[HSE06] LuZnFeO₄ (P2₁/m): computed least direct gap = 3.90 eV, density = 7.00 g/cm³, energy above competing phases = 21 meV/atom
[r²SCAN] Zr₇O₁₁N₂ (P1), (12-1) slab: surface energy = 1.22 J/m2
[r²SCAN] KPrMo₂O₈ (I-4), (114) slab: surface energy = 0.61 J/m2
[r2SCAN+rVV10] AgMgF₃ (Pnma): formation energy = -2.82 eV/atom
[r2SCAN+rVV10] TeOF₂ (P2₁): depth of the self-trapped hole's level = 3.05 eV, hole self-trapping energy = 1.34 eV, hole hopping barrier = 0.796 eV
[r2SCAN+rVV10] Pb₂ZrTiO₆ (P4mm): magnetic moment = 0.00 μB/atom
[r2SCAN+rVV10] Bi2WO6 (C2/m): density = 9.42 g/cm³, energy above competing phases = 21 meV/atom, cohesive energy = 5.25 eV/atom [measured: Bi2WO6 (Pca21): density 9.5 g/cm³]
[HSE06] Zr8V15SbO56 (R3): computed band gap with spin-orbit coupling = 4.07 eV
[r²SCAN] La₂NiOsO₆ (R-3): volume = 12.3 Å³/atom
[r²SCAN] Sr₅Rh₁₄B₁₀ (Fmmm), (010) slab: work function = 2.96 eV
[r²SCAN] Sc₅GeS₅ (C2/m), (101) slab: surface energy = 0.69 J/m2
[r²SCAN] LiMn₂N₃ (Cmc2₁): formation energy = -0.43 eV/atom
[r²SCAN] CaFe2SiC (Cmcm), (110) surface: surface energy = 1.73 J/m2
[r2SCAN+D4] Bi₄As₂Se₃ (P-3m1): shear modulus = 26 GPa, Young's modulus = 64 GPa
[r²SCAN] Ba₂Rh₅Sn₄ (Fmmm): density = 8.30 g/cm³, energy above competing phases = 22 meV/atom, cohesive energy = 4.63 eV/atom, states at Fermi level = 0.51 per eV per atom
[HSE06] Hg₅Se₄S (R3m): computed band gap = 0.00 eV